amorphous InGaZnO4 (cooled at 270 K/ps), Zn atom (with a share of the trapped electrons; neighbours O at 1.91, 1.94 and 2.07 Å; nearest metal In at 2.66 Å; 1.99 Å from the defect) at an O vacancy holding one H (charge -1; as H on metal; the missing O was bonded to 1 In and 3 Zn; nearest metals In at 1.6 Å, In at 1.8 Å, Zn at 2.0 Å, Zn at 3.6 Å and In at 3.9 Å) by LAK ΔSCF on r²SCAN geometries (remark: not checked against measurements; a learned potential made the glass; metals trap two of the electrons, and in HSE06 such forms are almost never as stable as charge +1; includes a lasting rearrangement of the glass; without the cell's charged background, about 0.2 eV higher per unit of positive charge) -> ΔBE(Zn 2p) relative to the Zn mean in the defect-free film 0.51 eV
CuAu-I ordered In0.5Ga0.5As, pair made of the H interstitial and the H interstitial, In and Ga in alternate (001) planes (the real alloy is mostly random), charge 0, atom: Ga with 4 As at 2.46 to 2.48 Å, 5.1 Å from the defect by PBEsol ΔSCF on r²SCAN geometries (remark: such values missed their lab check, which had only other elements; one k-point can split like atoms by about 0.3 eV) -> EB(Ga 2p) − EB(Ga 2p, perfect crystal) -0.04 eV
hafnium [P6_3/mmc], shear displacement of 1/3[-12-10] across the (10-10) slip plane by r2SCAN meta-GGA (remark: not checked against measurements) -> γus (normal relaxation only) 402 mJ/m², normalized displacement at the GSFE curve maximum, with atoms relaxed only normal to the fault plane 0.38, maximum restoring stress, relaxation along the plane normal only 5.15 GPa
conversion of H2O2 and Ge(GeH3)4 to H2O and Ge(GeH3)3(OGeH3) in an aqueous medium, solutes in molecular (undissociated) form, 1 M in pure water, implicit solvation only by ωB97M-V/C-PCM//B3LYP-D4 (remark: checked against only a few measurements) -> Gibbs free energy of reaction at 25 °C -322.5 kJ mol⁻¹
reaction RuH2(PF3)3(g) → RuH2(PF3)2(g) + PF3(g) by PBE0-D3(BJ)//ωB97X-D3(BJ) (remark: not checked against measurements) -> D_0 1.89 eV
POF3 adsorbate on Co(0001) by r²SCAN+rVV10//rev-vdW-DF2 (remark: the same calculation in rev-vdW-DF2 missed its lab check; some starts fell apart, so it may be short-lived) -> ΔE_ads (negative for stable adsorption) -0.49 eV, E_form using H2O, PH3, HF and H2 gases as references -2.53 eV
wz-AlN:B,Lu with 8.33% B and 8.33% Lu as percentages of all cation sites, fully relaxed, single Al40B4Lu4N48 SQS by r2SCAN meta-GGA -> open-circuit LA velocity along c, vL^D 9.42 km s⁻¹
Ba-doped polar orthorhombic HfO2 (Pca2₁) with Ba on 3.12% of cation sites and charge-compensating vacancies on 1.56% of O sites, (111) film with εxx = εyy = +3% in the film plane, one Hf31BaO63 SQS supercell, homogeneous reversal, former spacer layers carrying the polarization afterwards and former polar layers acting as spacers by HSE06 on r²SCAN+rVV10 geometries (remark: not checked against measurements; may be too low, as this method's own top may lie elsewhere) -> energy barrier to polarisation reversal, ΔEb 21.2 meV per formula unit
amorphous Al2O3 surface bearing 7.2 OH groups per nm², reaction O-H* + MoO2Br2 → O-MoO2Br* + HBr at a full inhibitor layer of acetic acid (bound by AcOH + OH* → C2H3O2* + H2O; 5.4 per nm²), less one molecule per cell,, cell footprint 1.11 nm² by r²SCAN+rVV10 (remark: one patch of a glass that a learned potential made; the reference layer relaxed to a lower form; the slab has a lower form) -> reacting H-Br distance at the transition state 1.59 angstrom
gaseous Mo(NMe2)3⁺, triplet, cation of: tris(dimethylamido)molybdenum by PBE0-D3(BJ)//ωB97X-D3(BJ) (remark: a ground state's spin is unsure) -> S–T gap E_singlet − E_triplet (without ZPVE) 0.26 eV
clean Cu(111), ordered monolayer of the alkyne C6H10 (R-C≡CH → RCC* + ½ H2, R = butyl), grafting density 5.21 molecules/nm², 2 per simulation cell by optB88-vdW on rev-vdW-DF2 geometries (remark: not checked against measurements; noisy by about 0.05 eV) -> work function of the bare surface 5.08 eV
F-decorated O vacancy near the interface of amorphous Al2O3 on amorphous In3GaZn2O8, 0.4 Å into the a-Al2O3 from interface 2 by r2SCAN meta-GGA (remark: one site in one model; a nearby site is lower; a lower state of another sort isn't counted; includes a wider rearrangement of the stack; a lower structure may be missing; not checked against measurements) -> Eb (positive if bound) vs. interstitial F 4.8 Å into amorphous Al2O3, EF at the valence band maximum of amorphous In3GaZn2O8 1.66 eV, E_bind (> 0 if bound) relative to interstitial F 4.8 Å into amorphous Al2O3, EF at mid-gap (a-In3GaZn2O8) 1.66 eV, binding energy (positive if bound) relative to interstitial F 4.8 Å into the amorphous Al2O3, Fermi level at the CBM of amorphous In3GaZn2O8 1.66 eV
aqueous oxidation of the Ge-Si bond of GeH2-Si on an edge of a ten-atom cage cut from silicon and capped with H, as on a (100) face, with Si elsewhere (a cluster model of SiGe) by HO2⁻, reactants plus 3 explicit H2O, etchant conc. 1 M, multistep oxidative route by PBE0-D3(BJ)/SMD//B3LYP-D4 (remark: this method missed its lab check; the change with temperature is unreliable; ωB97M-V's barriers for Ge and SiGe are far above those from measured etch rates) -> log10 k (Eyring, per bond, k in s⁻¹, 80 °C, 1 M etchant) 3.8
half-Heusler MgCuSn by RPBE (remark: not checked against measurements) -> electron-phonon coupling strength λ 0.291, electron–phonon transport coupling parameter 0.267, ωln (log-averaged phonon frequency) 14.1 meV
SiH3Cl on an initially clean (100) surface of TiN, coverage 0.86 per nm², reacted: split into SiH3 (on N and Ti) and Cl (on Ti), 1 Si-Cl bond opened by vdW-DF2 (remark: the same calculation in r2SCAN+rVV10 missed its lab check; other products may be lower) -> ΔE_ads, reactive, from the gas phase (exothermic < 0) -1.02 eV
zincite (zinc oxide), pair made of a Li atom occupying a Zn lattice site and a vacant O site, charge +1, atom: Zn with 3 O at 1.89 to 1.90 Å, 2.4 Å from the defect by PBEsol ΔSCF on r²SCAN geometries (remark: such values missed their lab check, which had only other elements) -> EB(Zn 2p) − EB(Zn 2p, perfect crystal) 1.28 eV
P–Co pair (neutral atoms, isolated), lowest electronic state found, interaction energy divided by the bare nuclear Coulomb repulsion by scalar-relativistic r²SCAN (remark: not checked against measurements; r2SCAN's free Co atom has a configuration that isn't the lowest in CCSD(T)) -> screening function Φ(R = 1.4 Å) 0.00137, screening function Φ(R = 1.5 Å) 0.000591, screening function Φ(R = 1.6 Å) 2.87e-05, screening function Φ(R = 1.8 Å) -0.000652, screening function Φ(R = 2 Å) -0.000926
free-standing (010) slab of polar orthorhombic (Pca21) Hf0.5Zr0.5O2 with 6 cation layers, [001] polar axis, layer-by-layer Hf/Zr ordering, adsorbate-free (2×1) cell by r²SCAN+rVV10 (remark: not checked against measurements) -> σ_surf along the 10.12 Å cell vector (tension-positive convention) -1.42 N/m, in-plane surface stress normal to the 10.12 Å lattice vector (positive = tensile) 0.64 N/m, absolute in-plane shear surface stress parallel to the 10.12 Å cell edge 3.08 N/m
(2×1)-reconstructed Si(100) carrying one H on every dimer atom, etch step (*Ge)2(*SiH)SiH + H(g) → (*Ge)(*SiH)SiH2 + *Ge• (H• breaking the Si-Ge back bond, from the Si side; Ge in place of two of the site's Si neighbours), simulation cell with a 1.18 nm² cross-section parallel to the surface by HSE06-D3(BJ)//r²SCAN+rVV10 (remark: not checked against measurements) -> reaction energy from the separated reactants to the product -1.07 eV
amorphous In-Ga-Zn oxide (In:Ga:Zn = 1:1:4), O atom (bonded to 1 In, 1 Ga and 2 Zn; to 1 Ga and 3 Zn without the defect; 2.83 Å from the defect) at an O vacancy (charge 0; the missing O was bonded to 2 Ga and 1 Zn; nearest metals Ga at 1.4 Å, Ga at 1.6 Å, Zn at 1.7 Å, Ga at 3.1 Å and Ga at 3.5 Å) by r2SCAN meta-GGA (remark: such values missed their lab check; a learned potential made the glass) -> ¹⁷O quadrupole coupling constant (C_Q) 3.25 MHz, quadrupole asymmetry parameter η 0.36
bare W(110), ordered monolayer of the alkyne C8H6 (R-C≡CH → RCC* + ½ H2, R = phenyl) by r²SCAN+rVV10 on rev-vdW-DF2 geometries (remark: not checked against measurements; a small difference, which magnifies errors) -> reaction energy per additional molecule as coverage goes from 3.54 to 4.04 nm⁻² (negative if favourable) -3.9 eV, reaction energy per additional molecule as coverage goes from 4.04 to 4.72 nm⁻² (negative if favourable) -3.7 eV
tetragonal (P42/nmc) Hf0.5Zr0.5O2 with Lu on 6.25% of the cation sites and compensating vacancies on 1.56% of the O sites, clamped to the polar phase's (111) plane at -2% biaxial strain, in its own lowest orientation, one quasi-random Hf15Zr15Lu2O63 cell by r2SCAN meta-GGA (remark: not checked against measurements; the tetragonal cell is distorted, and is tetragonal only on average) -> calculated band-gap energy (counting any defect levels) 4.59 eV
ruthenium aluminide [Pm-3m], shear plane (110), shear direction [001], isotropic tension held at 2 GPa, remaining stresses relaxed, with the hydrostatically expanded crystal as the stress and strain reference by r2SCAN meta-GGA (remark: run without spin, though a magnetic state lies lower at the highest stress; past the first instability in r2SCAN) -> enthalpy per atom relative to the unsheared state at a shear strain of 21% 195.2 meV/atom, enthalpy per atom relative to the unsheared state at a shear strain of 22.7% 220.1 meV/atom, enthalpy per atom relative to the unsheared state at a shear strain of 24.5% 246.9 meV/atom, enthalpy per atom relative to the unsheared state at a shear strain of 28% 297.3 meV/atom
the aqueous cleavage of the Si-Si bond of SiH2(OH)-SiH2OH (a cluster model of silicon) by HF, 3 further explicit waters, etchant at 1 mol/L, associative path by PBE0-D3(BJ)/SMD//B3LYP-D4 (remark: this method missed its lab check) -> Gibbs free energy barrier at 25 °C (largest rise from the reactants or any preceding minimum) 74.8 kJ mol⁻¹, log10 k (Eyring, per bond, k in s⁻¹, 25 °C, 1 M etchant) -0.3
amorphous oxide with a metal composition of In:Ga:Zn = 3:1:1, Ga atom (bonded to 5 O; 3.45 Å from the defect) at interstitial H (charge -1; as H on metal; nearest metals In at 2.0 Å, In at 2.0 Å, In at 2.8 Å, In at 2.9 Å and In at 3.0 Å) by LAK on r²SCAN geometries (remark: such values missed their lab check; a learned potential made the glass; usually not the lowest form at this charge; includes a lasting rearrangement of the glass) -> C_Q(⁷¹Ga) 6.4 MHz
beta-silicon nitride, P atom occupying a Si lattice site, ground-state structure at each charge state q by DD-r²SCAN (remark: not checked against measurements) -> lowest principal value of the defect elastic dipole, q = -1, Fermi energy at the valence-band maximum (expansion positive) -5.6 eV, middle of the three eigenvalues of the elastic dipole P, charge state q = -1, Fermi level pinned at the VBM, P > 0 for expansion 3.6 eV, P_max(q = -1, EF = E_VBM), largest eigenvalue of the elastic dipole tensor (positive = expansion) 10.9 eV
Cu native-oxide surrogate, Cu2O(100) with 5.6 bridging OH per square nanometer, bis(tert-butylimido)bis(dimethylamido)molybdenum adsorbed, cell footprint 1.43 nm² by optB88-vdW//r²SCAN+rVV10 (remark: not checked against measurements) -> non-dissociative adsorption energy (negative if bound) -1.39 eV
single Cu adatom on clean ZrN(100) by rev-vdW-DF2 (remark: the same calculation in r2SCAN+rVV10 missed its lab check on barriers; the search for paths was incomplete; the program warned about an electronic state) -> adatom migration barrier for hopping in the most favorable direction 0.070 eV
amorphous In-Ga-Zn oxide (In:Ga:Zn = 2:1:3), Ga atom (bonded to 3 O; to 4 O without the defect; 1.34 Å from the defect) at an O vacancy holding one H (charge -1; as H on metal; the missing O was bonded to 1 In, 2 Ga and 1 Zn; nearest metals Ga at 1.3 Å, In at 1.7 Å, Zn at 2.7 Å, Ga at 3.1 Å and Zn at 3.3 Å) by r2SCAN meta-GGA (remark: such values missed their lab check; a learned potential made the glass; metals trap two of the electrons, and in HSE06 such forms are almost never as stable as charge +1) -> C_Q(⁷¹Ga) 17.4 MHz, quadrupole asymmetry parameter η 0.85
the aqueous cleavage of the Ge-H bond of Ge(GeH3)(OH)2-H (a cluster model of germanium) by HF2⁻, 3 further explicit waters, etchant at 1 mol/L, an alternative to the lowest path found, direct path with no adduct by r²SCAN-D4/SMD//B3LYP-D4 (remark: this method missed its lab check; ωB97M-V's barriers for Ge and SiGe are far above those from measured etch rates) -> Gibbs free energy barrier at 25 °C (largest rise from the reactants or any preceding minimum) 98.1 kJ mol⁻¹
gaseous BOCl⁻, doublet, anion of: chlorooxoboron by ωB97X-D3(BJ) -> zero-point vibrational energy 0.153 eV
indium gallium oxide (amorphous, 2 In per 1 Ga), Ga atom (bonded to 4 O; 3.05 Å from the defect) at an O vacancy holding one H (charge +1; as H on metal; the missing O was bonded to 1 In and 2 Ga; nearest metals Ga at 2.1 Å, Ga at 2.5 Å, In at 3.1 Å, Ga at 3.2 Å and Ga at 3.6 Å) by HSE06 on r²SCAN geometries (remark: such values missed their lab check; a learned potential made the glass) -> C_Q(⁷¹Ga) -7.6 MHz